First-principles data

Ca2Bi2Se5 (P-3m1), arsenic at the selenium position (next to 3 Bi), As doping level: 20%
functional: HSE06+D3(BJ)
theoretical largest E_g near the Fermi energy: 0.643 eV
theoretical electronic gap between occupied and empty levels: 0.000 eV